DFT results

r²SCAN+rVV10 predicts that the reaction Si-O + H2O → Si-OH + H-O of one molecule with one Si-O bond in Al₂SiO₅ glass (at one 1.61 Å bond picked as typical, with the attacked Si bonded to 4 O, and the leaving O to 2 Si at an angle of 144° to the bond, in the product) (remark: a learned potential made the glass) has a Bader charge of the attacked Si of 3.23 e, a Bader charge of the leaving O of -1.49 e, a Bader charge of the molecule's O of -1.48 e and a Bader charge of the transferred H of 0.66 e.
optB88-vdW//rev-vdW-DF2 gives the reaction Ti(N(CH3)2)2Cl2* + H* → Ti(N(CH3)2)Cl2* + HN(CH3)2* on Al-terminated γ-TiAl(110) (remark: the same calculation in rev-vdW-DF2 missed its lab check) an activation barrier from the separately adsorbed reactants of 1.65 eV.
PBEsol on rescaled r²SCAN geometries predicts that brittle cleavage along a (111) sheet of Si solutes occupying Rh lattice sites in cubic metallic rhodium (Rh) (#225) (4.0 Si per nm² or 1 per 4 primitive cells of the plane, neutral cell, cut between atomic planes 2.19 Å apart) (remark: not checked against measurements) has a change in the rigid work of separation per Si atom (from the pure crystal's) of -0.42 eV, a peak traction (in rigid separation, estimated at r2SCAN's peak opening) of 35.9 GPa and a relative change in the peak traction (from the pure crystal's, estimated at r2SCAN's peak opening) of -5.2 %.
LAK on r²SCAN geometries gives an H atom (neighbours In at 1.92 Å (which has 5 O), In at 1.98 Å (5 O); nearest O at 2.56 and 2.62 Å) at an O vacancy holding one H (charge +1; as H on metal; the missing O was bonded to 3 In and 1 Ga; nearest metals In at 2.2 Å, Ga at 2.3 Å, In at 2.3 Å, In at 2.7 Å and Ga at 3.6 Å) in InGaZnO₄ in the amorphous phase (remark: such values missed their lab check, which had only other elements; a learned potential made the glass) a quadrupole coupling C_Q of ²H of 0.055 MHz and a field-gradient asymmetry η of 0.24.